Crystal; Symmetry; Case; Method; Volume [Å³/atom]
ε1-copper germanide; No. 59; +1.5% biaxial strain in the (001) plane; PET-OMat-S (machine-learned potential); 12.9